SevenNet-l3i5 (machine-learned potential) predicts that Al2SnO5 (Pnma) has a formation energy of -2.38 eV per atom. PBE predicts that cubic CsMnF3 (Pm-3m) (remark: doubtful: it includes the strain energy of another functional's geometry) has a formation energy of -2.48 eV per atom. PBEsol predicts that TiPtSi2 (Pmn2_1) has a formation energy of -0.65 eV per atom. r²SCAN gives Ga3As2Sb (P2/m) a formation energy of 0.01 eV per atom. PBE gives RhCo2 (C2/m) a formation energy of 0.07 eV per atom. SCAN gives SrZn2As2 (P4/nmm) (remark: doubtful: it includes the strain energy of another functional's geometry) a formation energy of -0.54 eV per atom. PBEsol gives ordered Sc0.5In0.25Ga0.25N (P4/mmm) a formation energy of -0.97 eV per atom. r²SCAN gives ordered Zr0.5Ti0.5N (P-6m2) a formation energy of -1.84 eV per atom. MACE-MPA-0 (machine-learned potential) gives IrAg2CuAl2 (P-4m2) a formation energy of -0.09 eV per atom. PBEsol gives PtNi3Ge2Si2 (Pm) a formation energy of -0.51 eV per atom. MACE-MPA-0 (machine-learned potential) gives Sc5CoSb3 (P6_3/mcm) a formation energy of -0.74 eV per atom. SevenNet-0 (machine-learned potential) predicts that RbZn2BO3Cl2 (R32) has a formation energy of -1.90 eV per atom. PBE predicts that CuCrS2 (R-3m) (remark: doubtful: it includes the strain energy of another functional's geometry) has a formation energy of -0.50 eV per atom. PBEsol gives ordered PbZr0.5Hf0.5O3 (R3m) a formation energy of -2.62 eV per atom. PBE+D2 gives Ge4SSe2Te (Cm) (remark: doubtful: it includes the strain energy of another functional's geometry) a formation energy of -0.21 eV per atom. PBEsol predicts that Mg3Ru2 (P4_132) has a formation energy of -0.09 eV per atom. SCAN predicts that PbSnSSe (C2) (remark: doubtful: it includes the strain energy of another functional's geometry) has a formation energy of -0.49 eV per atom. PBEsol predicts that GaP (gallium phosphide) has a formation energy of -0.38 eV per atom. Experimentally, it has a formation enthalpy of -24.9 kcal/mol (sphalerite, 298 K, from cell with black phosphorus, emf). TPSS predicts that W3GeSi5 (Cm) (remark: doubtful: it includes the strain energy of another functional's geometry) has a formation energy of -0.33 eV per atom. MS2 gives ordered WVGe1.5Si2.5 (Pm) (remark: doubtful: it includes the strain energy of another functional's geometry) a formation energy of -0.19 eV per atom. rSCAN gives Fe2Co2Ni (I4mm) (remark: doubtful: it includes the strain energy of another functional's geometry) a formation energy of 0.13 eV per atom. PBEsol gives Sn4ZnTe5 (I4/mmm) a formation energy of -0.23 eV per atom. LDA+SOC predicts that HfSi4CGe4 (R3m) (remark: doubtful: it includes the strain energy of another functional's geometry) has a formation energy of 0.29 eV per atom. PET-OMat-S (machine-learned potential) gives WFe2B4 (Immm) a formation energy of -0.34 eV per atom. PBE gives ZrVH4 (R-3m) a formation energy of -0.32 eV per atom. PBE+rVV10L gives PbGe7 (Pmm2) (remark: doubtful: it includes the strain energy of another functional's geometry) a formation energy of 0.10 eV per atom. PBEsol predicts that NbSiC2 (P3m1) has a formation energy of 0.13 eV per atom. PBE gives PbAl2ZrO6 (P-3m1) a formation energy of -2.52 eV per atom. SevenNet-l3i5 (machine-learned potential) predicts that CoIr2Si6 (P-3m1) has a formation energy of -0.50 eV per atom. PBEsol predicts that ordered Hg0.5Zn0.5S0.5Se0.5 (P3m1) has a formation energy of -0.41 eV per atom. MACE-MPA-0 (machine-learned potential) gives NbRh3 (Pm-3m) a formation energy of -0.52 eV per atom. PBE gives SrHfSb2S2 (P4mm) a formation energy of -0.98 eV per atom.